DFT results

HSE06+D3 predicts that Sn₃SbI₅Cl₄ (P1̄) has a calculated minimum direct band gap of 2.95 eV, a calculated band gap including spin-orbit coupling of 2.72 eV, a density of 4.39 g cm⁻³ and a decomposition energy (negative if stable) of 60 meV atom⁻¹.